DFT results

HISS run on O_i near the SiO₂/Si₀.₅Ge₀.₅(001) interface, Si₀.₅Ge₀.₅ strained to Si, Si₀.₅Ge₀.₅ side of interface 2, 0.9 Å in, coordinated by 2 Si when charged 0 and by 2 Si when charged -2 (remark: one site in one model; one charge is only metastable; the defect moves or rebonds away from this site; its depth differs with its charge; the same calculation in HSE06 missed its lab check) finished: energy of the 0/-2 transition level relative to the valence-band edge of Si₀.₅Ge₀.₅ = 2.65 eV
TASK run on interstitial hydrogen near the interface of a HfO₂/SiO₂ stack on Si₀.₅Ge₀.₅(001) strained to the Si lattice, 0.6 Å into the amorphous SiO2 from interface 1, the upper (001) face of Si0.5Ge0.5 against SiO2, bonded to 1 Ge + 1 Si at charge +1, bonded to 1 Si at charge -1 (remark: one site in one model; its rebonding leaves an atom further out short of a bond; the same calculation in HSE06 missed its lab check) finished: energy of the 0/-1 transition level relative to the valence-band edge of Si₀.₅Ge₀.₅ = 0.29 eV
TASK run on Si vacancy with added 2 H near the interface of pseudomorphic Si0.5Ge0.5 on Si(001), located in Si, interface 1 at a distance of 3.4 Å (remark: one site in one model; the same calculation in HSE06 missed its lab check) finished: energy of the 0/-1 transition level relative to the valence-band edge of Si₀.₅Ge₀.₅ = 0.31 eV